Simulation summary

crystal & system & functional & remark & initial-state ΔBE(Ga 1s) vs. the Ga mean in the defect-free film [eV] & initial-state Ga 1s core-level binding energy shift relative to the same atom in the defect-free structure [eV] \\
\hline
Ga-Zn-O in the amorphous phase (Ga:Zn at. ratio 5:1) & Ga atom (with a share of the trapped electrons; neighbours O at 1.92, 1.93 and 1.96 Å; nearest metal Ga at 2.39 Å; 3.39 Å from the defect) at interstitial H (charge -1; as a hydroxyl; nearest metals Ga at 2.5 Å, Ga at 2.5 Å, Ga at 2.5 Å, Zn at 2.6 Å and Ga at 3.2 Å) & r²SCAN & not checked against measurements; a learned potential made the glass; metals trap two of the electrons; without the cell's charged background, about 0.2 eV higher per unit of positive charge; with the core hole its sign may differ & 0.20 & -0.42 \\
amorphous indium gallium zinc oxide with an atomic ratio of In:Ga:Zn = 1:4:1 & Ga atom (bonded to 5 O; 3.82 Å from the defect) at an O vacancy holding one H (charge -1; as H on metal; the missing O was bonded to 1 In, 1 Ga and 1 Zn; nearest metals Ga at 1.5 Å, In at 1.8 Å, Zn at 2.3 Å, In at 3.4 Å and Ga at 3.6 Å) & r²SCAN & not checked against measurements; a learned potential made the glass; metals trap two of the electrons, and in HSE06 such forms are almost never as stable as charge +1; without the cell's charged background, about 0.2 eV higher per unit of positive charge; with the core hole its sign may differ & 0.15 & -0.30 \\